Calculations on heavily germanium-doped GaN (P63mc, 6.25% of the gallium replaced, 2.7×10²¹ dopant atoms/cm³) (periodic array of neutral dopants, at the undoped r2SCAN lattice, no spin-orbit coupling) with HSE06 on r2SCAN geometries (remark: this method missed its lab check) yield an optical effective mass of the electrons of 0.586 m_e and a unscreened plasma energy of 2.54 eV.

Calculations on Ge (Fd-3m) with As on 0.781% of the Ge sites (3.4×10²⁰ cm⁻³) (periodic array of neutral dopants, at the undoped r2SCAN lattice, no spin-orbit coupling, conduction band edge taken at L) with LAK on r2SCAN geometries (remark: the same calculation in HSE06 missed its lab check; the sampled k-points may miss some valleys) yield an optical effective mass of the electrons of 0.156 m_e and a unscreened plasma energy of 1.74 eV.

With TASK on r2SCAN geometries, we obtain for heavily sulfur-doped GaAs (F-43m, 1.4×10²¹ dopant atoms/cm³ on 6.25% of the arsenic sites) (periodic array of neutral dopants, at the undoped r2SCAN lattice, no spin-orbit coupling) (remark: the same calculation in HSE06 missed its lab check; the sampled k-points may miss some valleys) an optical effective mass of the electrons of 0.252 m_e and a unscreened plasma energy of 2.74 eV.

Calculations on heavily iodine-doped β-Ga2O3 (C2/m) with dopants occupying 2.78% of the oxygen sites (1.6×10²¹ atoms/cm³) (periodic array of neutral dopants, site beside 3 Ga (1 of them tetrahedral), at the undoped r2SCAN lattice, no spin-orbit coupling) with DFT (r2SCAN) (remark: the same calculation in HSE06 missed its lab check; forms that distort the whole host were lower) yield an optical effective mass of the electrons of 0.482 m_e and a unscreened plasma energy of 2.13 eV.